{"compound": "tetragonal Pd4MoV", "space_group": "P4/mmm, tetragonal", "method": "r2SCAN meta-GGA", "density of states at the Fermi level [per eV per atom]": 0.65}
{"compound": "Hf2V2Rh", "space_group": "I4/mmm", "method": "r2SCAN meta-GGA", "log-log slope of magnetic moment versus volume": 3.66, "hydrostatic bulk modulus [GPa]": 139}
{"compound": "Sc3Hf2Si4", "space_group": "P41212", "method": "r2SCAN meta-GGA", "3d-projected electron count per Sc site in the occupied bands": 1.9, "mean energy of the filled scandium 3d states measured from the Fermi level [eV]": -1.73, "5d-projected electron count per Hf site in the occupied bands": 3.3, "mean energy of the filled hafnium 5d states measured from the Fermi level [eV]": -2.32, "3p-projected electron count per Si site in the occupied bands": 3.1, "mean energy of the filled silicon 3p states measured from the Fermi level [eV]": -2.91}
{"compound": "Y2RuSnC", "space_group": "P4/mmm", "method": "r2SCAN meta-GGA", "enthalpy of formation [eV per atom]": -0.55}